DFT results

CrGeO₃ [R-3, rhombohedral] / r²SCAN / formation energy: -1.79 eV per atom
PtNiGeSi [Pm, monoclinic] / SevenNet-l3i5 (machine-learned potential) / formation energy: -0.51 eV per atom
Zr₃Al₃C₅ [P6₃/mmc, hexagonal] / PW91 (remark: doubtful: it includes the strain energy of another functional's geometry) / formation energy: -0.65 eV per atom
CaAuNiP₂ [I-4m2, tetragonal] / BLYP / formation energy: -0.47 eV per atom
ZnInAlO₄ [Imma, orthorhombic] / PBE+D3(BJ) (remark: doubtful: it includes the strain energy of another functional's geometry) / formation energy: -2.03 eV per atom
AgAlOSe [Pmm2, orthorhombic] / r²SCAN+D4 (remark: doubtful: it includes the strain energy of another functional's geometry) / formation energy: -0.88 eV per atom
cubic SrTiO₃ / GGA-PBEsol / formation energy: -3.26 eV per atom [lab value: formation enthalpy -3.4666 eV/atom (298 K)]
ScMn5Sn2C2 [I4/mmm] / r²SCAN (remark: doubtful: it includes the strain energy of another functional's geometry) / formation energy: -0.20 eV per atom